beta-Si3N4, substitutional Hg impurity at the Si site, charge +1, spin 3/2, about C1 symmetry, nucleus: Si with 4 N at 1.71 to 1.74 Å, 1.74 Å from the atom with the most spin, the lower in isotropic coupling's size of 2 such by HSE06 (remark: the ground state is unsure) → spin density integrated over the atom's Voronoi cell 0.005 electrons, integrated s spin density inside the atomic PAW sphere -0.003 electrons, integrated p spin density inside the atomic PAW sphere -0.007 electrons, d-orbital spin population in the atom's PAW sphere 0.008 electrons
4H-SiC in P63mc, substitutional P impurity at the C site next to a substitutional P impurity at the Si site, 4H polytype, charge +1, spin 1/2, on the hexagonal site of C and the quasi-cubic site of Si, about Cs symmetry, nucleus: P with 3 Si at 2.15 to 2.17 Å and 1 P at 2.20 Å, part of the defect, 2.2 Å from the atom with the most spin by HSE06 (remark: this charge is never the stable one) → spin density integrated over the atom's Voronoi cell 0.085 electrons, integrated s spin density inside the atomic PAW sphere 0.017 electrons, integrated p spin density inside the atomic PAW sphere 0.035 electrons, d-orbital spin population in the atom's PAW sphere 0.004 electrons
monoclinic HfO2 in P21/c, substitutional Nb impurity at the Hf site next to the N interstitial, charge +1, spin 1/2, about C1 symmetry, nucleus: Nb with 7 O at 1.98 to 2.29 Å and 1 N at 2.09 Å, part of the defect, 2.09 Å from the atom with the most spin by r²SCAN on HSE06 geometries (remark: this charge is never the stable one) → spin density integrated over the atom's Voronoi cell -0.024 electrons
HfZrO4 in Pc, substitutional W impurity at the Hf site, polar orthorhombic phase, Hf and Zr in alternate (001) planes, charge -1, spin 3/2, about C1 symmetry, nucleus: Zr with 7 O at 2.05 to 2.24 Å, 3.41 Å from the atom with the most spin by PBEsol on HSE06 geometries → spin density integrated over the atom's Voronoi cell 0.016 electrons
hexagonal La2O3 in P-3m1, Co on La's site, charge -2, spin 1, about C1 symmetry, nucleus: La with 7 O at 2.36 to 2.80 Å, 4.02 Å from the atom with the most spin, mean of 2 alike by PBEsol on HSE06 geometries → spin density integrated over the atom's Voronoi cell 0.003 electrons
diamond cubic Si, Au on a lattice site next to the Mn interstitial, charge -1, spin 5/2, about C3v symmetry, nucleus: Si with 4 Si at 2.36 Å, 4.51 Å from the atom with the most spin, mean of 3 alike by r²SCAN on HSE06 geometries (remark: sensitive to the k-mesh) → spin density integrated over the atom's Voronoi cell 0.007 electrons
zircon-type HfSiO4, substitutional P impurity at the Si site next to a Si-site vacancy, charge 0, spin 1/2, about C1 symmetry, nucleus: O with 2 Hf at 1.94 to 1.97 Å, 2.5 Å from the atom with the most spin by r²SCAN on HSE06 geometries → spin density integrated over the atom's Voronoi cell 0.039 electrons
rutile SnO2 in P42/mnm, Pd on Sn's site, charge +1, spin 1/2, about C2v symmetry, nucleus: Sn with 6 O at 2.06 to 2.09 Å, 4.87 Å from the atom with the most spin, mean of 4 alike by HSE06 → spin density integrated over the atom's Voronoi cell 0.000 electrons
zinc-blende SiGe in F-43m, Co on Si's site, an ordered alloy, charge 0, spin 1/2, about C3v symmetry, nucleus: Si with 4 Ge at 2.39 to 2.40 Å, 3.92 Å from the atom with the most spin, mean of 3 alike by PBEsol on HSE06 geometries (remark: another electronic state than HSE06's; may be spin-contaminated) → spin density integrated over the atom's Voronoi cell 0.013 electrons
α-quartz SiO2 in P3221, Mg on Si's site next to interstitial Cu, charge +2, spin 3/2, about C1 symmetry, nucleus: Si with 4 O at 1.59 to 1.68 Å, 1.68 Å from the atom with the most spin by r²SCAN on HSE06 geometries → spin density integrated over the atom's Voronoi cell -0.016 electrons
alpha-Al2O3 in R-3c, substitutional Y impurity at the Al site next to a substitutional Zr impurity at the Al site, charge -1, spin 1, about C1 symmetry, nucleus: Y with 6 O at 2.10 to 2.30 Å, part of the defect, 2.7 Å from the atom with the most spin by HSE06 → spin density integrated over the atom's Voronoi cell 0.313 electrons, integrated s spin density inside the atomic PAW sphere 0.010 electrons, integrated p spin density inside the atomic PAW sphere 0.056 electrons, d-orbital spin population in the atom's PAW sphere 0.333 electrons, f-projected spin magnetization within the atom's PAW sphere 0.024 electrons
monoclinic ZrO2 in P21/c, substitutional La impurity at the Zr site next to a substitutional Ta impurity at the Zr site, charge +1, spin 1/2, about C1 symmetry, nucleus: Zr with 7 O at 2.03 to 2.27 Å, 2.27 Å from the atom with the most spin by DD-PBE0 on HSE06 geometries (remark: a lower, rearranged state exists) → spin density integrated over the atom's Voronoi cell -0.005 electrons
zinc blende GaP in F-43m, substitutional Hf impurity at the Ga site, charge -1, spin 1, about C3v symmetry, nucleus: P with 4 Ga at 2.35 to 2.36 Å, 5.98 Å from the atom with the most spin, mean of 6 alike by HSE06 → spin density integrated over the atom's Voronoi cell 0.009 electrons, integrated s spin density inside the atomic PAW sphere 0.001 electrons, integrated p spin density inside the atomic PAW sphere 0.002 electrons, d-orbital spin population in the atom's PAW sphere 0.001 electrons
C-type Y2O3, substitutional Al impurity at the Y site next to an O-site vacancy, charge +1, spin 1/2, on the Y site with 6 O at a mean 2.28 Å, about C1 symmetry, nucleus: Y with 5 O at 2.20 to 2.34 Å, 4.1 Å from the atom with the most spin by PBEsol on HSE06 geometries → spin density integrated over the atom's Voronoi cell 0.208 electrons
C in Fd-3m, Ag on a lattice site, charge -2, spin 1/2, about Cs symmetry, nucleus: C with 3 C at 1.48 to 1.49 Å and 1 Ag at 1.91 Å, with the most spin by r²SCAN on HSE06 geometries → spin density integrated over the atom's Voronoi cell 0.350 electrons
wurtzite GaN, substitutional Fe impurity at the Ga site next to the Be interstitial, charge +1, spin 2, about Cs symmetry, nucleus: Fe with 4 N at 1.93 to 2.19 Å and 1 Be at 2.24 Å, part of the defect and with the most spin by HSE06 → spin density integrated over the atom's Voronoi cell 3.593 electrons, integrated s spin density inside the atomic PAW sphere 0.035 electrons, integrated p spin density inside the atomic PAW sphere 0.060 electrons, d-orbital spin population in the atom's PAW sphere 3.407 electrons
diamond-cubic Ge in Fd-3m, Au on Ge's site, at the measured lattice, charge 0, spin 1/2, about Cs symmetry, nucleus: Ge with 4 Ge at 2.43 to 2.46 Å, 4.73 Å from the atom with the most spin, mean of 2 alike by HSE06 (remark: sensitive to the k-mesh) → spin density integrated over the atom's Voronoi cell 0.018 electrons, integrated s spin density inside the atomic PAW sphere 0.002 electrons, integrated p spin density inside the atomic PAW sphere 0.010 electrons
zinc blende InP in F-43m, P on the In site next to an In-site vacancy, charge 0, spin 1/2, about Cs symmetry, nucleus: P with 4 In at 2.56 to 2.57 Å, 4.06 Å from the atom with the most spin by DD-PBE0 on HSE06 geometries (remark: a lower, rearranged state exists) → spin density integrated over the atom's Voronoi cell 0.041 electrons
zinc blende GaAs, substitutional B impurity at the Ga site next to Ga on the As site, charge +1, spin 1/2, about Cs symmetry, nucleus: Ga with 4 As at 2.45 to 2.47 Å, 6.24 Å from the atom with the most spin, mean of 2 alike by PBEsol on HSE06 geometries (remark: probably depends on the cell's size) → spin density integrated over the atom's Voronoi cell 0.017 electrons